Formula; Symmetry; Theory; Result
Cd₁₆Hg₁₅O₁₆RuSe₁₆; P1; r²SCAN; "ρ 7.79 g/cm³; decomposition energy ΔEd (compound minus competing phases) 151 meV atom⁻¹; atomization energy per atom 2.43 eV atom⁻¹; DOS(EF) 0.05 per eV per atom"
B₄GdMo; Pbam; r²SCAN; "ρ 7.65 g/cm³; decomposition energy ΔEd (compound minus competing phases) -32 meV atom⁻¹; atomization energy per atom 6.37 eV atom⁻¹"
B₂Ba₃O₁₂Ti₃; P6̄2m; r²SCAN; "ρ 4.99 g/cm³; decomposition energy ΔEd (compound minus competing phases) 14 meV atom⁻¹; atomization energy per atom 6.55 eV atom⁻¹"
YPb2; I4/mmm; r²SCAN; "ρ 9.67 g/cm³; decomposition energy ΔEd (compound minus competing phases) 214 meV atom⁻¹; atomization energy per atom 3.55 eV atom⁻¹; DOS(EF) 0.75 per eV per atom"
Cu₂LaSn₂; P4/nmm; r²SCAN; "ρ 7.79 g/cm³; decomposition energy ΔEd (compound minus competing phases) -22 meV atom⁻¹; atomization energy per atom 4.15 eV atom⁻¹; DOS(EF) 0.36 per eV per atom"
AgLa₅Se₈; I4̄; r²SCAN+rVV10; "ρ 6.46 g/cm³; decomposition energy ΔEd (compound minus competing phases) 17 meV atom⁻¹; atomization energy per atom 5.37 eV atom⁻¹"
ZrV3C; Pnma; r²SCAN; "ρ 6.54 g/cm³; decomposition energy ΔEd (compound minus competing phases) 100 meV atom⁻¹; atomization energy per atom 5.78 eV atom⁻¹; DOS(EF) 0.85 per eV per atom"
YSc2S4; Cmcm; r²SCAN; "ρ 3.59 g/cm³; decomposition energy ΔEd (compound minus competing phases) 19 meV atom⁻¹; atomization energy per atom 5.70 eV atom⁻¹; DOS(EF) 0.41 per eV per atom"